DFT results

We ran GAM on niobium molybdenum telluride (NbMoTe4) in P-3m1, #164 (+2% isotropic strain within the (0001) plane) and found that its near-Fermi-level density of states (DOS, window half-width ≈ 0.4 eV) is 0.469 states/eV per atom.